First-principles data

| Formula | Symmetry | Theory | Crystal density [g/cm^3] | Energy above the convex hull of competing phases [meV/atom] | Cohesive energy (E$_{coh}$) [eV per atom] | Total density of states (TDOS) at E$_{F}$ [per eV per atom] |
|---|---|---|---|---|---|---|
| SrScTi3SiN3 | Cmcm | r2SCAN meta-GGA | 4.29 | 93 | 5.80 | 0.45 |